RPBE//r2SCAN+rVV10 run on amorphous SiO2 at a free-OH density of 1.4 nm⁻², reaction Si* + Hacac(g) → Si(acac)* + H* (on O) at a top Si atom (originally bonded to 4 O), lateral cell area of 1.45 nm² (remark: not checked against measurements; another Si also takes a fifth neighbour, which the equation doesn't show; one patch of a glass that a learned potential made; the site is in a strained three-membered ring; the surface is metastable, as it has a lower form) finished: ligand uptake energy (negative = exothermic) = -0.57 eV
HSE06-D3(BJ)//r2SCAN+rVV10 run on amorphous-state ZrF4, reaction ZrH3* + F* + SiH4(g) → ZrH4* + SiH3F(g) at a top Zr atom (originally bonded to 6 F), lateral cell area of 1.39 nm² (remark: not checked against measurements; one site of one small amorphous model) finished: ligand uptake energy (negative = exothermic) = 0.93 eV
rev-vdW-DF2//r2SCAN+rVV10 run on sixfold-coordinated site on GaF3(01-12), reaction Ga(acac)* + F* + Sn(acac)2(g) → Ga(acac)2* + SnF(acac)(g) at a top Ga atom (originally bonded to 6 F), lateral cell area of 2.01 nm² (remark: not checked against measurements; a state may be metastable) finished: ligand uptake energy (negative = exothermic) = -0.44 eV
ωB97M-V//r2SCAN+rVV10 run on SnF4 (001), reaction Sn* + THF(g) → Sn(THF)* at a top Sn atom (originally bonded to 6 F), lateral cell area of 1.65 nm² (remark: not checked against measurements) finished: ligand uptake energy (negative = exothermic) = -1.44 eV
RPBE//r2SCAN+rVV10 run on chlorinated monoclinic HfO2(-111) surface at a Cl coverage of 9.2 nm⁻², reaction Hf(acnac)* + Cl* + Hacnac(g) → Hf(acnac)2* + HCl(g) (acnac = 4-iminopent-2-en-2-olate) at a top Hf atom (originally bonded to 4 O and 3 Cl), lateral cell area of 1.31 nm² (remark: not checked against measurements; includes the strain of a crowded layer; may include a rearrangement of the surface) finished: ligand uptake energy (negative = exothermic) = 1.25 eV
rev-vdW-DF2//r2SCAN+rVV10 run on β-PbF2 (111) surface, reaction Pb(CH3)* + F* + Al(CH3)3(g) → Pb(CH3)2* + AlF(CH3)2(g) at a top Pb atom (originally bonded to 7 F), lateral cell area of 1.35 nm² (remark: not checked against measurements; may include a rearrangement of the surface) finished: ligand uptake energy (negative = exothermic) = -0.28 eV
RPBE//r2SCAN+rVV10 run on ZrO2(-111) (monoclinic, fluorinated surface, 18.0 F/nm²), reaction Zr(OiPr)3* + F* + iPrOH(g) → Zr(OiPr)4* + HF(g) at a top Zr atom (originally bonded to 6 F; already out on the surface, 6.4 Å from its lattice site), for a reconstructed variant of the surface, lateral cell area 1.33 nm² (remark: not checked against measurements; includes a rearrangement of the surface; the surface has many rebuilt forms, and lower ones may exist; the surface is metastable, as it has a lower form) finished: ligand uptake energy (negative = exothermic) = 0.92 eV
rev-vdW-DF2//r2SCAN+rVV10 run on fluorinated anatase TiO2(101), with 10.3 F per nm², reaction Ti* + F* + HI(g) → TiI* + HF(g) at a top Ti atom (originally bonded to 4 O and 2 F), 1.16 nm² cell (remark: not checked against measurements) finished: ligand uptake energy (negative = exothermic) = 0.17 eV
r2SCAN+rVV10 run on amorphous-state AlF3, reaction Al(NH3)* + NH3(g) → Al(NH3)2* at a top Al atom (originally bonded to 5 F), lateral cell area of 1.39 nm² (remark: not checked against measurements; a state may be metastable; one site of one small amorphous model) finished: ligand uptake energy (negative = exothermic) = -1.14 eV
HSE06-D3(BJ)//r2SCAN+rVV10 run on CaF2 (111), reaction Ca* + F* + H(Me2amd)(g) → Ca(Me2amd)* + HF(g) (Me2amd = N,N'-dimethylacetamidinate) at a top Ca atom (originally bonded to 7 F), lateral cell area of 1.52 nm² (remark: not checked against measurements) finished: ligand uptake energy (negative = exothermic) = 1.16 eV
ωB97M-V//r2SCAN+rVV10 run on bare bixbyite Y2O3(111), reaction YCl3* + PEt3(g) → YCl3(PEt3)* at a top Y atom (originally bonded to 5 O), 1.94 nm² cell (remark: not checked against measurements; a state may be metastable) finished: ligand uptake energy (negative = exothermic) = -0.66 eV
ωB97M-V//r2SCAN+rVV10 run on β-ZrF4 (100) surface, reaction Zr(tfac)3* + F* + Htfac(g) → Zr(tfac)4* + HF(g) (tfac = trifluoroacetylacetonate) at a top Zr atom (originally bonded to 6 F), lateral cell area of 1.54 nm² (remark: not checked against measurements; a state may be metastable; crowded by its periodic images) finished: ligand uptake energy (negative = exothermic) = 0.70 eV
HSE06-D3(BJ)//r2SCAN+rVV10 run on amorphous HfOF2, reaction Hf(HCOO)3* + F* + HCOOH(g) → Hf(HCOO)4* + HF(g) at a top Hf atom (originally bonded to 6 F), 1.39 nm² cell (remark: not checked against measurements; one site of one small amorphous model) finished: ligand uptake energy (negative = exothermic) = 0.06 eV
ωB97M-V//r2SCAN+rVV10 run on fluorinated (110) face of rutile-phase SnO2 carrying 9.3 fluorine atoms per square nanometer, reaction Sn(HCOO)2* + F* + HCOOH(g) → Sn(HCOO)3* + HF(g) at a top Sn atom (originally bonded to 5 O and 1 F), lateral cell area of 1.29 nm² (remark: not checked against measurements; a state may be metastable; sensitive to the slab's thickness) finished: ligand uptake energy (negative = exothermic) = 0.27 eV
RPBE//r2SCAN+rVV10 run on BaF2(111), reaction Ba(CO)* + CO(g) → Ba(CO)2* at a top Ba atom (originally bonded to 7 F), 1.48 nm² cell (remark: not checked against measurements; a state may be metastable) finished: ligand uptake energy (negative = exothermic) = 0.25 eV
rev-vdW-DF2//r2SCAN+rVV10 run on ScF3(100) at its fivefold site, reaction Sc* + F* + NH3(g) → Sc(NH2)* + HF(g) at a top Sc atom (originally bonded to 5 F), lateral cell area of 1.62 nm² (remark: not checked against measurements; includes a rearrangement of the surface) finished: ligand uptake energy (negative = exothermic) = 1.02 eV
rev-vdW-DF2//r2SCAN+rVV10 run on LaCl3 (10-10), reaction La* + DME(g) → La(DME)* (DME = 1,2-dimethoxyethane) at a top La atom (originally bonded to 8 Cl), lateral cell area of 1.96 nm² (remark: not checked against measurements) finished: ligand uptake energy (negative = exothermic) = -1.17 eV
HSE06-D3(BJ)//r2SCAN+rVV10 run on CoCl2(10-14) with one added CoCl2 unit, reaction Co* + N2H4(g) → Co(N2H4)* at the added Co atom (originally bonded to 4 Cl), 1.49 nm² cell (remark: not checked against measurements) finished: ligand uptake energy (negative = exothermic) = -2.03 eV
ωB97M-V//r2SCAN+rVV10 run on GaN(0001), with three Cl for every four top Ga atoms, reaction Ga* + Cl* + CF3COOH(g) → Ga(CF3COO)* + HCl(g) at a top Ga atom (originally bonded to 3 N and 2 Cl), 1.05 nm² cell (remark: not checked against measurements; the polar slab has an unscreened field) finished: ligand uptake energy (negative = exothermic) = -0.76 eV
ωB97M-V//r2SCAN+rVV10 run on fluorinated bixbyite In2O3(111), with 3.4 F per nm², reaction In(NH2)* + F* + NH3(g) → In(NH2)2* + HF(g) at a top In atom (originally bonded to 3 O and 3 F), 1.78 nm² cell (remark: not checked against measurements) finished: ligand uptake energy (negative = exothermic) = 0.78 eV
rev-vdW-DF2//r2SCAN+rVV10 run on pristine β-Ga2O3(010), reaction Ga* + Hacnac(g) → Ga(acnac)* + H* (on O) (acnac = 4-iminopent-2-en-2-olate) at a top Ga atom (originally bonded to 3 O), lateral cell area of 1.37 nm² (remark: not checked against measurements; the surface is metastable, as it has a lower form) finished: ligand uptake energy (negative = exothermic) = -3.43 eV
RPBE//r2SCAN+rVV10 run on SrF2 (111), reaction Sr(HCOO)* + F* + HCOOH(g) → Sr(HCOO)2* + HF(g) at a top Sr atom (originally bonded to 7 F), lateral cell area of 1.29 nm² (remark: not checked against measurements) finished: ligand uptake energy (negative = exothermic) = 0.47 eV
r2SCAN+rVV10 run on MnCl2(10-14), reaction Mn(C2H5)* + Cl* + C2H6(g) → Mn(C2H5)2* + HCl(g) at a top Mn atom (originally bonded to 5 Cl), 1.58 nm² cell (remark: not checked against measurements; a state may be metastable) finished: ligand uptake energy (negative = exothermic) = 2.69 eV
HSE06-D3(BJ)//r2SCAN+rVV10 run on bare CaO(100) surface, reaction Ca* + CH3OH(g) → Ca(OCH3)* + H* (on O) at a top Ca atom (originally bonded to 5 O), lateral cell area of 1.37 nm² (remark: not checked against measurements) finished: ligand uptake energy (negative = exothermic) = -1.18 eV